First-principles data

At the r2SCAN+SOC level, Cu2HgSnS2TeSe in Cm shows a D(E) averaged from about 0.4 eV below to about 0.4 eV above EF of 0.117 states/eV per atom. According to HSE12s, A15 IrTi3 (+3.6% (001) biaxial strain) has a lowest zone-center optical phonon frequency (negative if imaginary) of 98.73 cm^-1. According to DFT-LDA, RhNiBaP2 in I-4m2, #119 has a volume per atom of 18.1 Å^3/atom. According to r2SCAN meta-GGA, Sc2O in P63mc has a volume per atom of 15.6 Å^3/atom. At the rSCAN level, cesium peroxide (CsO) in Immm, #71 shows a calculated band gap Eg of 2.10 eV. According to WC, W2InCsO8 in P-3m1, #164 (-1% (10-10) biaxial strain) has a volume per atom of 20.2 Å^3/atom. According to HISS, In4AlPSb4 in I-4m2 has a calculated minimum vertical band gap of 0.899 eV. According to PET-OMat-S (machine-learned potential), Ta2Y2GeSi in P4mm, #99 has an elastic tensor component C11 of 126.6 GPa, an elastic tensor component C12 of 128.1 GPa, an elastic tensor component C13 of 58.68 GPa, an elastic tensor component C33 of 166.4 GPa and an elastic tensor component C44 of 57.28 GPa. According to r2SCAN meta-GGA, RuNbSi in I4mm, #107 has a heat of formation of -0.56 eV atom⁻¹. At the r2SCAN meta-GGA level, Cd4S2SeTe in Cm, #8 shows a polycrystalline shear wave velocity of 1.697 km/s and a Debye temperature ΘD from the average sound velocity of 186.3 K. At the DFT (PBEsol) level, ZnGa2SiAs4 in I-42m (+2% biaxial strain in the (100) plane) (remark: without LO-TO splitting) shows a top zone-centre optical mode of 368 cm^-1. At the r2SCAN meta-GGA level, Si6CSn2Ge3 in C2 (+1.6% biaxial strain in the (001) plane, other dimensions held) (remark: without LO-TO splitting) shows a top zone-centre optical mode of 604 cm^-1. According to HSE06 hybrid DFT, LaZrPd2Sb2 in P-3m1 (remark: without LO-TO splitting) has a top zone-centre optical mode of 177 cm^-1. At the HSE06 hybrid DFT level, AlSiTe3 in C2/m, #12 (+1% (001) biaxial strain) shows a calculated band gap Eg of 1.71 eV. At the r2SCAN+D3(BJ) level, Ge2SnS3Se3 in P3m1 shows a lowest zone-center optical phonon frequency (negative if imaginary) of 20.87 cm^-1. At the DFT (PBEsol) level, CuGa2AsS2 in I-4m2 (remark: doubtful: the gap is so narrow that the bands may be crossed or inverted) shows a calculated band gap Eg of 0.03 eV. At the r2SCAN+SOC level, GaZn2MgSr in Imm2, #44 shows a volume per atom of 21.9 Å^3/atom. According to MACE-MPA-0 (machine-learned potential), TiGeTe in P4/nmm, #129 has a volume per atom of 19.4 Å^3/atom. At the HSE06 hybrid DFT level, Ti3Li in P4/mmm (remark: without LO-TO splitting) shows a top zone-centre optical mode of 314 cm^-1. At the HSE06 hybrid DFT level, TlY2CsSe4 in P-6m2, #187 shows a heat of formation of -1.77 eV atom⁻¹. At the r2SCAN+rVV10 level, HgGe2ZnTe4 in C2/m shows a D(E) averaged from about 0.2 eV below to about 0.2 eV above EF of 0.368 states/eV per atom. At the DFT (PBEsol) level, Al2CuAgS2Te2 in C2, #5 shows a G_VRH of 22.21 GPa, a Young's modulus (Voigt–Reuss–Hill average) of 59.71 GPa, a Poisson's ratio (Voigt–Reuss–Hill average) of 0.344, an aggregate compressional wave velocity VP of 4.405 km/s and a polycrystalline shear wave velocity of 2.147 km/s. According to r2SCAN meta-GGA, CrB-type zirconium monosilicide has a dimensionless electron–phonon coupling λel-ph of 0.168 and an electron mean free path λ (300 K) of 19.06 nm. Experiment gives unstrained SiO2 (coesite, monoclinic, C2/c) a refractive index of 1.599 (at 589 nm). Experiment gives unstrained SiO2 (α-quartz, P3121) an electronic permittivity of 2.4. At the r2SCAN meta-GGA level, coesite (silica) in C2/c, #15 (-1% (010) biaxial strain) shows a lowest zone-center optical phonon frequency (negative if imaginary) of 85.02 cm^-1, a relative permittivity εr (electronic contribution, averaged over directions) of 2.552 and a direction-averaged n(0) of 1.597. According to r2SCAN meta-GGA, CuMgP in P-62m, #189 has a D(E) averaged from about 0.2 eV below to about 0.2 eV above EF of 0.013 states/eV per atom. According to r2SCAN+rVV10, BiTlSe3 in R3m has a volume per atom of 27.8 Å^3/atom. At the DFT (PBEsol) level, SnPtMg2Sr in Fmm2, #42 shows a volume per atom of 24.2 Å^3/atom. At the r2SCAN meta-GGA level, ZnCs2Cl2Br2 in I4/mmm, #139 shows a lowest zone-center optical phonon frequency (negative if imaginary) of -79.98 cm^-1, a relative permittivity εr (electronic contribution, averaged over directions) of 2.998, a direction-averaged n(0) of 1.732 and a ne − no of -0.019. At the rSCAN level, Fe7Pd in R-3m shows a D(E) averaged from about 0.2 eV below to about 0.2 eV above EF of 0.479 states/eV per atom, a spin polarization near EF of -50.81 % and a largest local magnetic moment (spin contribution) of 2.979 μ_B. According to DFT (PBEsol), Co2Gd2Si5Ge in Amm2, #38 has a lowest zone-center optical phonon frequency (negative if imaginary) of 93.77 cm^-1. At the r2SCAN meta-GGA level, PbAl2BaO6 in R-3, #148 shows a calculated band gap Eg of 3.11 eV. According to HSE06 hybrid DFT, GaInPSb in Cc, #9 has a volume per atom of 27.0 Å^3/atom.